Simulation summary

r2SCAN+rVV10 run on CsScS2 (R3m, #160) finished: calculated energy gap = 2.06 eV
DFT-r2SCAN run on RhCu5 (P4/mmm), (110) surface, 11.0 Å film finished: near-Fermi-level density of states (DOS, window half-width ≈ 0.2 eV) = 0.737 states/eV per atom
OFR2 run on Au3Sn2Sb2 (P-1, #2) finished: near-Fermi-level density of states (DOS, window half-width ≈ 0.4 eV) = 0.410 states/eV per atom
HSEsol run on Hf2CoAu (P21/m, #11), (010) surface, 4.2 Å film finished: near-Fermi-level density of states (DOS, window half-width ≈ 0.2 eV) = 0.730 states/eV per atom
HISS run on Ta5Nb (R-3m, #166) finished: volume = 18.4 Å3/atom
DFT-PBEsol run on Mg2B (P-3m1, #164), Al replacing B (AlB), 1 in 18 finished: substitutional energy = 2.58 eV
MS-PBEl run on LaAuO (P4/nmm, #129), (101) surface, 3.5 Å film finished: electron affinity = 2.17 eV
DFT-PBEsol run on Cs2SnF6 (Fm-3m) finished: GH = 5.61 GPa, VRH-averaged elastic modulus E = 14.86 GPa, elastic stiffness coefficient c11 = 21.74 GPa, elastic stiffness coefficient c12 = 10.20 GPa
DFT-HSE06 run on ordered ZrSi0.5Ge0.5O4 (I-4m2, #119) finished: bulk modulus K = 221 GPa
r2SCAN+rVV10+SOC run on La8As3Se5 (R-3m, #166), I replacing Se (ISe) (site 1 of 3), 1 in 10 (remark: doubtful: it includes the strain energy of another functional's geometry) finished: substitutional energy = 1.93 eV
DFT-HSE06 run on Sc2HfCu (P4/mmm), (110) surface, 8.9 Å film (remark: doubtful: it includes the strain energy of another functional's geometry) finished: specific surface energy = 1.32 J/m2
optB88-vdW run on Nb4GaC2P (P-6m2) (remark: doubtful: it includes the strain energy of another functional's geometry) finished: formation energy from the elements = -0.74 eV/atom